Y2ReB6 (space group Pbam); r2SCAN; ⟨V_Bader⟩(Y): 12.6 Å3; ⟨V_Bader⟩(Re): 15.8 Å3; ⟨V_Bader⟩(B): 9.4 Å3
CdCu2SeSnTe3 (space group Cm); r2SCAN+rVV10; ⟨V_Bader⟩(Cu): 16.7 Å3; ⟨V_Bader⟩(Cd): 23.5 Å3; ⟨V_Bader⟩(Sn): 25.4 Å3; ⟨V_Bader⟩(Te): 37.7 Å3; ⟨V_Bader⟩(Se): 30.7 Å3
Au2CaIn2 (space group Pnma); r2SCAN; ⟨V_Bader⟩(Ca): 15.3 Å3; ⟨V_Bader⟩(Au): 29.3 Å3; ⟨V_Bader⟩(In): 22.0 Å3
Bi2NiO6Sc (space group Pc); r2SCAN+U; ⟨V_Bader⟩(Bi): 16.2 Å3; ⟨V_Bader⟩(Ni): 8.8 Å3; ⟨V_Bader⟩(Sc): 8.2 Å3; ⟨V_Bader⟩(O): 12.5 Å3
B4Ca2Ni2Rh3 (space group Fmmm); r2SCAN; ⟨V_Bader⟩(Ca): 12.9 Å3; ⟨V_Bader⟩(Ni): 12.9 Å3; ⟨V_Bader⟩(Rh): 18.1 Å3; ⟨V_Bader⟩(B): 9.3 Å3
Y3PdAl3 (space group C2/m); r2SCAN; ⟨V_Bader⟩(Y): 18.1 Å3; ⟨V_Bader⟩(Pd): 30.8 Å3; ⟨V_Bader⟩(Al): 25.7 Å3
AIS (space group R3m); r2SCAN; ⟨V_Bader⟩(Ag): 22.7 Å3; ⟨V_Bader⟩(In): 14.9 Å3; ⟨V_Bader⟩(S): 25.1 Å3
Fe5Li4O16Sb3 (space group Cm); r2SCAN+U; ⟨V_Bader⟩(Li): 3.1 Å3; ⟨V_Bader⟩(Fe): 8.8 Å3; ⟨V_Bader⟩(Sb): 9.1 Å3; ⟨V_Bader⟩(O): 14.1 Å3
Br6InMnRb2 (space group Fm-3m); r2SCAN+U+rVV10; ⟨V_Bader⟩(Rb): 31.6 Å3; ⟨V_Bader⟩(Mn): 12.0 Å3; ⟨V_Bader⟩(In): 19.3 Å3; ⟨V_Bader⟩(Br): 38.9 Å3
Cl6HgRuTl (space group C2); r2SCAN+rVV10; ⟨V_Bader⟩(Tl): 29.8 Å3; ⟨V_Bader⟩(Hg): 21.5 Å3; ⟨V_Bader⟩(Ru): 13.3 Å3; ⟨V_Bader⟩(Cl): 28.4 Å3
BaSrS2 (space group R-3m); r2SCAN+rVV10; ⟨V_Bader⟩(Ba): 27.0 Å3; ⟨V_Bader⟩(Sr): 19.4 Å3; ⟨V_Bader⟩(S): 36.5 Å3
Fe3GaNb2 (space group P63/mmc); r2SCAN; ⟨V_Bader⟩(Nb): 15.1 Å3; ⟨V_Bader⟩(Fe): 13.0 Å3; ⟨V_Bader⟩(Ga): 14.2 Å3
C10H9BrCuNS (space group P-1); r2SCAN+rVV10; ⟨V_Bader⟩(N): 10.8 Å3; ⟨V_Bader⟩(H): 6.2 Å3; ⟨V_Bader⟩(Cu): 18.3 Å3; ⟨V_Bader⟩(C): 10.7 Å3; ⟨V_Bader⟩(S): 26.8 Å3; ⟨V_Bader⟩(Br): 36.3 Å3
CrNb3W4 (space group P4/mmm); r2SCAN; ⟨V_Bader⟩(Nb): 14.0 Å3; ⟨V_Bader⟩(W): 18.7 Å3; ⟨V_Bader⟩(Cr): 11.6 Å3
Cu2IrSr (space group R3m); r2SCAN; ⟨V_Bader⟩(Sr): 20.6 Å3; ⟨V_Bader⟩(Ir): 27.0 Å3; ⟨V_Bader⟩(Cu): 17.2 Å3
La5AgSn2 (space group I4/mmm); r2SCAN; ⟨V_Bader⟩(La): 27.5 Å3; ⟨V_Bader⟩(Ag): 29.6 Å3; ⟨V_Bader⟩(Sn): 38.8 Å3